First-principles data

With DFT-r2SCAN, we obtain for vanadium impurity at the (11$\bar{2}$2)[1$\bar{1}$00] symmetric tilt boundary in hexagonal close-packed ruthenium (solute at the most compressed Ru site of the GB, 1 atom per 0.95 nm²) (remark: this method missed its lab check) an E$_{seg}$ vs. substitutional solute in bulk Ru (E$_{seg}$ < 0: segregation favored) of -0.07 eV. With DFT-PBEsol, we obtain for molybdenum at the coincidence-lattice interface between the (0001) face of Ru and the (001) face of TiN (1 solute per 1.01 nm², 16:11 surface unit cell match, twist angle 4.3°, TiN strain 3.1% and -0.2%) (remark: not checked against measurements; an idealized interface, with no sites tried inside the TiN) an energy change on moving the solute from a substitutional site in bulk Ru to the most stable segregation site of -0.32 eV.